| crystal | symmetry | case | theory | remark | result |
|---|---|---|---|---|---|
| Pb2Se2VO8Cl | P21 | +0.75% [010]/[100] shear strain | DFT-PBEsol | doubtful | average electron effective mass 2.07 m_e |
| alpha-SnO | P4/nmm | under biaxial strain of +1.5% in the (001) plane, other dimensions fixed | r2SCAN+rVV10 | - | E(ε) − E(0) 4.138 meV/atom; direction-averaged in-plane stress σip (positive for tension) 2.876 GPa |
| Nb2AsP | Cm | - | PET-OMAD-S (machine-learned potential) | without LO-TO splitting | highest optical phonon frequency at Γ 390 cm^-1 |
| PdZnAl6 intermetallic | Pmmm | -3% uniaxial strain parallel to [100] | DFT-PBEsol | - | volume 15.3 Å^3/atom |